When the initial uptake of tricarbonyl(cycloheptatriene)molybdenum after the inhibitor aniline (100 Pa; a full layer wherever it stays) on bare Mo(110) as against amorphous SiO2 with 4.1 × 10¹⁴ OH/cm² (precursor at 10 Pa) is calculated with transition-state theory on r2SCAN+rVV10 (no better than guessing on published processes) (remark: this method missed its lab check on sticking probabilities; first steps on ideal surfaces, not a film's selectivity; one patch of a glass that a learned potential made; the slab has a lower form; this approach missed its lab check on selectivity; uptake on Mo(110) is rough; uptake on SiO2 may be too low), the base-10 logarithm of the uptake rate on Mo(110) relative to SiO2 at 150 °C is -15.1.